Simulation summary

crystal & case & method & minimum optical phonon frequency ω$_{min}$ at the Γ point (imaginary modes negative) [cm^-1] \\
\hline
tantalum ditelluride & isolated sheet, +3% in-plane biaxial strain & GGA-PBE & 89.40 \\